Zn5MgTe6 [P-31m] by LDA (VWN) (remark: doubtful: it includes the strain energy of another functional's geometry) => energy of mixing from MgTe and ZnTe in the P63/mmc structure 17.45 meV/atom